r²SCAN gives MgTe2Zr [P6_3/mmc, hexagonal] (at 0.5 GPa) a hole effective mass (harmonic mean over directions) of 0.662 m_e.
TPSS predicts that Pt2MnGa [Fm-3m] has a calculated band gap E_g of 0.00 eV.
PBEsol+DMFT predicts that GeLaMn2Si [I4mm, tetragonal] (+1.5% biaxial strain in the (001) plane) has a calculated band gap E_g of 0.00 eV.
BLYP predicts that Au6InSr2 [Fm-3m, cubic] (at 1.5 GPa) has a density of states N(E) averaged over approximately E_F ± 0.2 eV of 0.241 states/eV per atom.
rMS-RPBEl predicts that Pd2YZn [R-3m, rhombohedral] has a density of states N(E) averaged over approximately E_F ± 0.2 eV of 0.484 states/eV per atom, an avg. Fermi velocity v_F of 5.974 10⁵ m/s and an E − E(Pmma) of -59.26 meV atom⁻¹.
r²SCAN predicts that CoSi2Ta2 [P4/mbm, tetragonal] has a C33 of 262.3 GPa, a C44 of 123.3 GPa, a Poisson's ratio (Hill) of 0.309, a longitudinal sound velocity v_l (polycrystalline) of 5.641 km/s, a transverse wave speed c_T in a polycrystalline solid of 2.966 km/s and a θ_D^el of 409.4 K.
PBEsol predicts that Mn2Pt [P-3m1, trigonal] (at 20 GPa) has a unit-cell edge length a of 4.098 Å, a cell parameter along the c axis of 5.056 Å, a density ρ of 13.77 g/cm³, an average nearest-neighbor distance of 2.472 Å and an average Mn-site bond length (first coordination sphere) of 2.614 Å.
PBEsol predicts that Cr2Ge2Sc [I4/mmm, tetragonal] (-0.5% biaxial strain in the (001) plane) has a magnetic moment per atom of 0.00 μB/atom.
TM gives LiNaS4Ta2 [P-3m1, trigonal] a volume per atom of 16.3 Å³ per atom.
SevenNet-0 (machine-learned potential) gives Al2AsGa3N4 [Cm, monoclinic] a θ_D^el of 453.9 K.
r²SCAN predicts that CGe2Ni2Y2 [C2/m, monoclinic] (at 12 GPa) has a longest Ge–neighbour distance in the first coordination sphere of 2.370 Å and a volume change of -8.173 %.
AM05 predicts that AlAu4Ca4Cd [Pmmm, orthorhombic] (remark: doubtful: it includes the strain energy of another functional's geometry) has an E_form of -0.62 eV per atom.
PBEsol gives GeNiV [P-6m2, hexagonal] a volume per atom of 12.5 Å³ per atom.
LDA predicts that GeNiTi half-Heusler (remark: without LO-TO splitting) has a highest Γ-point phonon frequency of 294 cm^-1.
PBEsol gives FeMgPd6 [Fmm2, orthorhombic] a calculated band gap E_g of 0.00 eV.
HSE06 predicts that Ga2LaZn4 [Cmmm, orthorhombic] (at 5 GPa) has a volume per atom of 17.4 Å³ per atom.
MACE-MPA-0 (machine-learned potential) gives rhombohedral barium bismuthate an E_form of -1.98 eV per atom.
PBEsol+DMFT gives Ge3NbRu4 [I4/mmm, tetragonal] a calculated band gap E_g of 0.00 eV.
HSE06 gives MoReTe6Ti [P3m1, trigonal] a calculated band gap E_g of 0.00 eV.
PBEsol predicts that Au4Zn2Al [I4/mmm] (+0.8% biaxial strain in the (001) plane) (remark: doubtful) has an energy difference ΔE with respect to the unstrained lattice of 0.368 meV atom⁻¹.
rSCAN predicts that Al (aluminum) [Im-3m, cubic] (at 5 GPa) has a density of states N(E) averaged over approximately E_F ± 0.2 eV of 0.369 states/eV per atom and an avg. Fermi velocity v_F of 16.73 10⁵ m/s.
PBEsol gives Ag8CuSb3 [P3m1] an E_form of 0.17 eV per atom.
PET-OMat-S (machine-learned potential) gives Co3Ni2Pt [P2/m, monoclinic] a Hill-averaged shear modulus G_H of 96.63 GPa, a Young's modulus (Voigt–Reuss–Hill average) of 244.6 GPa, a Poisson's ratio (Hill) of 0.266, a longitudinal sound velocity v_l (polycrystalline) of 5.139 km/s, a transverse wave speed c_T in a polycrystalline solid of 2.903 km/s and a θ_D^el of 422.1 K.
PBEsol predicts that IrO4Ti [Pmmm, orthorhombic] has an E_form of -1.96 eV per atom.